Ca3Na2I8 [C2/m] by r2SCAN+rVV10 => formation energy -1.71 eV per atom
Pt7Ni3 [C2/m] by r²SCAN => formation energy -0.09 eV per atom; vs expt.: Pt0.7Ni0.3 (alloy, Fm-3m): formation enthalpy = -7.238 kJ/mol (298 K, solid solution, from solid Pt and Ni)
As3Se4 [R-3m] by r2SCAN+rVV10 => formation energy 0.00 eV per atom
Mn7Cr2Hf3 [R-3m] by r²SCAN => formation energy -0.03 eV per atom
Pd3Ca2Ge2 [Pmma] by r²SCAN => formation energy -0.74 eV per atom
Sn2Au8Mg [Immm] by r²SCAN => formation energy -0.16 eV per atom
Zn2La5O2 [Ima2] by r2SCAN+rVV10 => formation energy -1.47 eV per atom
V2InRb3O8 [P-3m1] by r²SCAN => formation energy -2.40 eV per atom
PdGeTe [Pca2_1] by r²SCAN => formation energy -0.31 eV per atom
CaNaK2I5 [Cmc2_1] by r2SCAN+rVV10 => formation energy -1.67 eV per atom
CrBeRbS3 [Cmcm] by r²SCAN => formation energy -1.25 eV per atom
SnAuTe4 [P2/m] by r2SCAN+rVV10 => formation energy -0.06 eV per atom
CoSc2B6 [Pbam] by r²SCAN => formation energy -0.75 eV per atom
GdHI2 [P6_3/mmc] by r2SCAN+rVV10 => formation energy -1.39 eV per atom
NaZnUN3 [P21/m] by r²SCAN => formation energy -0.83 eV per atom
Ga2PtRhSr [I-4m2] by r²SCAN => formation energy -0.84 eV per atom